Computed values

Compound, Space group, System, Theory, Remark, Result, observed
LaPd6Si4, P-6m2, "Al substituting for Si (9-fold site), 1 in 12", sX-LDA, -, "near-Fermi-level density of states (DOS, window half-width ≈ 0.4 eV) 0.387 states/eV per atom", -
Co1 Ir1 Ti4, No. 123, "tungsten-for-titanium substitution (next to 4 Co, 1 Ir and 9 Ti), 1 in 16", DFT (r2SCAN), -, energy of substitution 0.48 eV, -
Sc6ZnTe2, P-62m, "(10-10) surface, 13.3 Å film", DFT (LDA), -, vacuum work function 3.58 eV, -
Ga1 Rh1 Y1 (010), No. 62, 4.3 Å film, r2SCAN+SOC, doubtful, "near-Fermi-level density of states (DOS, window half-width ≈ 0.2 eV) 0.771 states/eV per atom", -
alpha-RuP4 (010), -, 7.0 Å film, hybrid DFT (HSE06), -, calculated Eg^dir 0.883 eV, "bulk RuP4 (r, CdP4 type, P21/c): band gap = 0.38 eV (powder, 300 to 500 K, thermal gap, twice the resistivity activation energy, resistivity vs temperature)"
TaW2MoP4, P3m1, "Zr substituting for W (site 1 of 2), 1 in 8", BEEF-vdW, -, "near-Fermi-level density of states (DOS, window half-width ≈ 0.4 eV) 0.399 states/eV per atom", -
Al1 O4 V1 Zn1, No. 74, "neutral vanadium antisite on the aluminum site, 28-atom cell", DFT-PBEsol, -, "near-Fermi-level density of states (DOS, window half-width ≈ 0.4 eV) 0.351 states/eV per atom; spin polarisation near the Fermi level 92.27 %; net μ_spin per cell 10 μB; maximum site-projected spin moment 1.568 μB", -
Ga3 Ge2 Ru1 Sc3, No. 157, "neutral scandium interstitial, 54-atom cell", DFT-PBEsol, -, "near-Fermi-level density of states (DOS, window half-width ≈ 0.4 eV) 0.382 states/eV per atom", -